Simulation summary

When a top Y atom (originally bonded to 8 F) carrying 3 Cl (the surface has 3 F fewer) on YF3(010) surface (1.66 nm² surface cell) is calculated with r2SCAN+rVV10, the Bader charge of the Y atom is 2.37 e, the total ligand charge from Bader analysis is -2.23 e, the Δz(Y), outward positive is 0.01 Å, the shortest Y–surface bond length is 2.25 Å and the remaining back-bond count of the Y atom to the surface is 6.